{"compound": "otherwise H-covered Si(110)", "system": "band of the Si-Cl stretch of Cl bonded to Si (mixed with the motion of the slab's own bonds; one mode per cell) at the reacting site after the step BCl3(g) → BCl2* + Cl* (at two bonded surface atoms (bare Si and bare Si)), 1.3 nm² cell", "method": "PBEsol", "remark": "not checked against measurements; the product may have lower forms", "infrared intensity per cell for polarization perpendicular to the surface [km/mol]": 6.9}